At the r2SCAN meta-GGA level, Zn3NbZr4 (#123) shows a cell parameter a of 3.394 Å and a unit-cell parameter c of 13.16 Å.
At the r2SCAN meta-GGA level, a Si-on-P substitution in AlGa2InP4 (#82) (1 out of 16) shows a cell parameter a of 5.562 Å, a unit-cell parameter c of 11.23 Å, an average distance from the dopant site to its 4 nearest neighbors of 2.453 Å and a volume change per atom of 0.597 %.
At the r2SCAN meta-GGA level, In3AuPd4 (#123) shows a cell parameter a of 4.511 Å and a unit-cell parameter c of 6.704 Å.
At the r2SCAN meta-GGA level, GaCu2BaS4 (#121) shows a cell parameter a of 6.406 Å, a unit-cell parameter c of 8.226 Å, a crystallographic density Dx of 4.550 g/cm3, an average nearest-neighbor distance of 2.410 Å and a minimum interatomic distance of 2.282 Å.